Compound & Space group & System & Functional & Remark & Result & lab value \\
\hline
Pd1 Pt3 Ta6 Zr6 & R3 & - & r2SCAN & - & density 12.98 g/cm³; average nearest-neighbour interatomic distance 2.717 Å; unit-cell parameter a 7.495 Å; c-axis lattice parameter 18.35 Å; average Zr-site bond length (14 nearest neighbors) 3.084 Å & - \\
C$_{20}$H$_8$O$_2$ & P2$_1$/c & - & HSE06+D3 & - & density 1.576 g/cm³; average nearest-neighbour interatomic distance 1.217 Å; unit-cell parameter a 8.695 Å; unit-cell parameter b 4.513 Å; c-axis lattice parameter 16.25 Å; ∠(a, c) of the conventional cell 112.1 deg & - \\
Sc2 Se4 Zn1 & R3m & - & r2SCAN+D3(BJ) & - & density 4.462 g/cm³; average nearest-neighbour interatomic distance 2.534 Å; unit-cell parameter a 4.065 Å; c-axis lattice parameter 36.77 Å; avg. 1NN shell distance (Sc site) 2.655 Å & - \\
Hg2 Pd1 Zn2 & R$\bar{3}$m & - & r2SCAN & - & density 12.28 g/cm³; average nearest-neighbour interatomic distance 2.689 Å; unit-cell parameter a 4.512 Å; c-axis lattice parameter 14.69 Å; average Hg-site bond length (14 nearest neighbors) 3.040 Å & - \\
Ir4 Pt3 & Imm2 & - & PBEsol & - & density 22.19 g/cm³; average nearest-neighbour interatomic distance 2.700 Å; unit-cell parameter a 2.737 Å; unit-cell parameter b 3.856 Å; c-axis lattice parameter 19.20 Å; average Ir-site bond length (12 nearest neighbors) 2.728 Å & - \\
Ag1 Cu1 Nb1 W1 & Pmm2 & - & r2SCAN & - & density 11.90 g/cm³; average nearest-neighbour interatomic distance 2.701 Å; unit-cell parameter a 2.718 Å; unit-cell parameter b 4.560 Å; c-axis lattice parameter 5.044 Å; average Ag-site bond length (12 nearest neighbors) 2.815 Å & - \\
Pt2 Si2 U1 & I4/mmm & - & PBEsol & - & density 13.81 g/cm³; average nearest-neighbour interatomic distance 2.506 Å; unit-cell parameter a 3.987 Å; c-axis lattice parameter 10.35 Å; average Pt-site bond length (4 nearest neighbors) 2.464 Å & - \\
Mn1 O6 Re1 Sn2 & Fm$\bar{3}$m & - & PBEsol & doubtful & density 8.011 g/cm³; average nearest-neighbour interatomic distance 2.113 Å; unit-cell parameter a 7.810 Å; average Sn-site bond length (12 nearest neighbors) 2.761 Å & - \\
SnS & Pmn21 & - & rev-vdW-DF2 & - & density 5.100 g/cm³; average nearest-neighbour interatomic distance 2.894 Å; unit-cell parameter a 4.102 Å; unit-cell parameter b 5.831 Å; c-axis lattice parameter 4.105 Å; average S-site bond length (3 nearest neighbors) 2.898 Å & SnS (herzenbergite, Pnma): density 5.22 g/cm³ \\
CoGaB2O6 & R-3 & spins alternating (0001) planes & PBEsol & - & density 4.998 g/cm³; average nearest-neighbour interatomic distance 1.495 Å & - \\
ZnTiBr6 & R-3 & - & r2SCAN & - & density 4.652 g/cm³; average nearest-neighbour interatomic distance 2.533 Å; unit-cell parameter a 6.468 Å; c-axis lattice parameter 17.52 Å; average Br-site bond length (2 nearest neighbors) 2.573 Å & - \\
O11 Sb2 Sr1 Ta2 & Cm & - & HSE06 & - & density 5.821 g/cm³; average nearest-neighbour interatomic distance 1.908 Å; unit-cell parameter a 9.347 Å; unit-cell parameter b 5.863 Å; c-axis lattice parameter 9.372 Å; ∠(a, c) of the conventional cell 105.1 deg & - \\
As1 Br1 Ca3 Cl2 & P4/mmm & - & HSE06 & - & density 2.901 g/cm³; average nearest-neighbour interatomic distance 2.881 Å; unit-cell parameter a 5.872 Å; c-axis lattice parameter 5.744 Å; average As-site bond length (6 nearest neighbors) 2.915 Å & - \\
As1 La1 Sb1 Y1 & R3m & - & r2SCAN & - & density 5.920 g/cm³; average nearest-neighbour interatomic distance 3.042 Å; unit-cell parameter a 4.374 Å; c-axis lattice parameter 21.56 Å; average As-site bond length (6 nearest neighbors) 3.037 Å & - \\
Ge2 Pt2 Y1 & I4/mmm & - & PBEsol & - & density 11.42 g/cm³; average nearest-neighbour interatomic distance 2.612 Å; unit-cell parameter a 4.278 Å; c-axis lattice parameter 9.919 Å; average Y-site bond length (16 nearest neighbors) 3.266 Å & - \\
Cu1 In4 Ir3 La2 & P$\bar{4}$m2 & - & r2SCAN & - & density 10.41 g/cm³; average nearest-neighbour interatomic distance 2.790 Å; unit-cell parameter a 4.288 Å; c-axis lattice parameter 11.95 Å; avg. 1NN shell distance (In site) 2.700 Å & - \\